DFT results

According to PBE, ScInAl2N4 [R-3m] has a harmonic average of the effective mass of holes over crystal directions of 0.693 m0, a G_H of 135.2 GPa, a polycrystalline Young's modulus (Hill) of 333.6 GPa, an elastic modulus C11 of 414.6 GPa and an elastic modulus C12 of 125.1 GPa.